Simulation summary

| Formula | Space group | Theory | Remark | Mixing energy relative to SnTe and PbTe in the Fm-3m structure [meV/atom] |
|---|---|---|---|---|
| Pb3SnTe4 | Pm-3m, No. 221 | DFT-PBE | doubtful: the cell and its end members may not have kept one structure | 4.407 |
| SnPbTe2 | P4/mmm | MACE-MPA-0 (machine-learned potential) | doubtful: the cell and its end members may not have kept one structure | 4.540 |